Computed values

| Compound | Case | Functional | Remark | Gallium 2p3/2 core-electron binding energy shift (ΔCEBE) from the same level in the substrate [eV] | Initial-state term of ΔE_B(Ga 2p3/2) relative to the substrate line [eV] | Final-state contribution to the Ga 2p3/2 core-level shift relative to the substrate peak [eV] |
|---|---|---|---|---|---|---|
| bare (010) face of beta-Ga2O3 | surface Ga atom (bonded to 4 O; 1.8 Å below the adsorbate-free surface's top heavy atom) beside reacted Si2Cl6 (split into Cl4Si2 (on O) and 2 × Cl (on Ga)), at a coverage of 0.73/nm² | r2SCAN ΔSCF on r2SCAN+rVV10 geometries | its lab check passed, but had no case like this; the surface is metastable, as it has a lower form; other products may be lower | 0.87 | 1.00 | -0.13 |